Calculated properties

| formula | symmetry | system | method | remark | Sr 3d core-level binding energy shift relative to substitutional Sr on the Hf site in charge state -2 [eV] |
|---|---|---|---|---|---|
| ZrHfO₄ | Pc, no. 7 | Ga_Hf–Sr_Hf, polar orthorhombic phase, Hf and Zr in alternate (001) planes, charge -3, atom: Sr with 8 O at 2.34 to 3.10 Å, part of the defect | PBEsol ΔSCF on r²SCAN geometries | such values missed their lab check, which had only other elements | 0.15 |